crystal; symmetry; case; theory; remark; result; expt.
Zn4Ga3Al5O16; R32; -; hybrid DFT (HSE06); without LO-TO splitting; maximum zone-center phonon frequency (no LO-TO splitting) 766 cm^-1; -
Ni2La2S; R-3m; -; DFT (r2SCAN); -; compression modulus 83 GPa; -
PtIr2MgGe2(102); Pnma; -; DFT (r2SCAN); -; work function φ 4.22 eV; -
PdZr8P4Se8; R3m; -; DFT (r2SCAN); -; "mass per unit volume 5.67 g/cm3; energy above the lowest-energy combination of other phases 59 meV/atom; E_coh 5.43 eV/atom; D(EF) 0.30 per eV per atom"; -
silicon nitride; C2/m; -; DFT (r2SCAN); -; "rigidity modulus 97 GPa; Young modulus 241 GPa"; "Si3N4 (P63/m): Young's modulus 300 GPa (ceramic, hot-pressed tool material); Si3N4 (β, P63/m): shear modulus 122 GPa (ceramic, hot-pressed, directional average)"
LiKGe4Si2P6; Pm; -; DFT (r2SCAN); -; ΔEf -0.29 eV/atom; -
W7Na16TeO32(210); P-43m; -; DFT (r2SCAN); -; surface energy 0.66 J m-2; -
iron monoboride; Cmcm; H interstitial (H_i); DFT (r2SCAN); -; "H–host binding energy for a single guest atom -1.46 eV; V(host + one H atom) − V(host) 1.9 Å³; ΔM_tot of the cell on adding one H atom -0.59 Bohr magnetons; decrease in total magnetic moment on adding one H atom 0.59 Bohr magnetons"; -
PtTi3C2; P63/mmc; -; DFT (r2SCAN); -; cell volume per atom 12.1 Å³/atom; -
Sn2CoCe(100); P21/m; -; DFT (r2SCAN); -; r2SCAN-calculated energy of nondissociative adsorption of NH3 -0.87 eV; -
ReSb5O28S4; P-1; -; r2SCAN+rVV10; -; compression modulus 50 GPa; -
Cu2Ag2Te3I2; P-3m1; -; r2SCAN+rVV10; -; cell volume per atom 26.5 Å³/atom; -
Co2MnB; Pnma; -; DFT (r2SCAN); -; energy advantage of parallel spin alignment over the best alternative arrangement 130 meV per magnetic atom; -
NiIrPt; P-3m1; (0001) surface, slab: large; RPBE; -; "energy of hydrogen adsorption with the revised Perdew–Burke–Ernzerhof (RPBE) functional -0.08 eV; E_ads of OOH (RPBE) 4.35 eV; RPBE adsorption energy of H relative to that of OOH -4.44 eV"; -
Ca2Bi2O7; P3121; (10-10) surface; DFT (r2SCAN); -; ionization energy 5.29 eV; -
CuZrGe2; P4/nmm; -; DFT (r2SCAN); -; "mass per unit volume 7.55 g/cm3; energy above the lowest-energy combination of other phases -15 meV/atom; E_coh 4.84 eV/atom; D(EF) 0.40 per eV per atom"; -
W16Zr7BiO64; R3; -; hybrid DFT (HSE06); -; calculated bandgap 1.94 eV; -
Zr4N5H; Cm; -; DFT (PBEsol); -; "mass per unit volume 6.22 g/cm3; energy above the lowest-energy combination of other phases 55 meV/atom; D(EF) 0.25 per eV per atom"; -
Cu2CaO4; Ccce; -; DFT (r2SCAN); -; "rigidity modulus 25 GPa; Young modulus 68 GPa"; -
B4As3S4; P-3; -; r2SCAN+rVV10; -; "mass per unit volume 3.43 g/cm3; energy above the lowest-energy combination of other phases 10 meV/atom; E_coh 4.59 eV/atom"; -
HgOS(01-12); R-3m; -; band alignment in G0W0 (on r2SCAN's bands); "a learned potential puts a cut that couldn't be used 0.06 J/m² lower; the crystal distorts in a learned potential"; "G₀W₀ ionization energy (IE) of the lowest-energy facet 8.17 eV; EA (G0W0) 4.72 eV"; -
VScO3; Ibca; neutral Sc vacancy (Vac_Sc), in the scandium-rich limit; DFT (r2SCAN); -; energy of formation 6.87 eV; -
Hf3Ge2SiO12; C2/c; interstitial Cu; the study of a defect (r2SCAN, against HSE06's band edges); -; "defect formation energy for a midgap Fermi level, minimized over the allowed atomic chemical potentials 4.19 eV; formation energy of interstitial Cu at mid-gap, referenced to elemental Cu 4.19 eV"; -
AlSe; P-62c; -; r2SCAN+rVV10; -; "mass per unit volume 3.42 g/cm3; energy above the lowest-energy combination of other phases 19 meV/atom; E_coh 4.03 eV/atom"; -
V3Ru2Au2; I4/mmm; -; DFT (r2SCAN); -; "site magnetic moment (max.) 1.33 Bohr magnetons; saturation magnetic polarisation Js 0.00 T; absolute value of the spin polarization at EF 0.00 %"; -
Ba4Cu3O6(O2); Cmcm; -; r2SCAN+U+rVV10; -; compression modulus 88 GPa; -
Ru3Be; P63/mmc; (30-31) surface; DFT (r2SCAN); -; work function φ 4.87 eV; -
CuLaSb2; P4/nmm; -; r2SCAN+rVV10; -; "mass per unit volume 7.49 g/cm3; energy above the lowest-energy combination of other phases -14 meV/atom; E_coh 4.33 eV/atom; D(EF) 0.36 per eV per atom"; -
Ir3PtGaGe3; Pm; (001) surface; RPBE; -; "energy of hydrogen adsorption with the revised Perdew–Burke–Ernzerhof (RPBE) functional -0.51 eV; E_ads of OH (RPBE) -0.22 eV; RPBE adsorption energy of H relative to that of OH -0.29 eV"; -
Ba8Co5Ge7O28; P1; -; r2SCAN+U; -; ΔEf -2.31 eV/atom; -
Ni2Ge; P63/mmc; -; DFT (r2SCAN); -; net magnetic moment μ 0.00 μB per atom; -
Ga2Cs2TeSe3(010); P1; -; DFT (r2SCAN); -; surface energy 0.10 J m-2; -